Calculated properties

Compound  Space group  Case  Method  Net moment [μB/atom]
Mn2Rh3Si(010) surface  Cmmm  film thickness 6.3 Å  r²SCAN  1.53
Fe10B4GaGe  I422  -  r²SCAN  1.47